Simulation summary

At the r2SCAN molecular dynamics level, the recoil ejection of Br from the surface of aminated monoclinic HfO2(001), with 3.8 bridging NH2 and 3.8 bridging OH per nm², then modified (NH2 replaced by Br: 0.9 per nm²) (Br atom 0.19 Å below the topmost atom, with 1 Br-Hf bond to the surface, 5.912 eV recoil along the outward surface normal, 1.06 nm² cell, 0 K, single trajectory) shows an atomic-sphere magnetic moment of the Br at t = 14.8 fs of 0.00 μB, an atomic-sphere magnetic moment of the Br at t = 28.3 fs of 0.00 μB, an atomic-sphere magnetic moment of the Br at t = 43.3 fs of 0.00 μB, an atomic-sphere magnetic moment of the Br at t = 58.3 fs of 0.00 μB, an atomic-sphere magnetic moment of the Br at t = 76.3 fs of 0.00 μB and an atomic-sphere magnetic moment of the Br at t = 92.8 fs of 0.00 μB.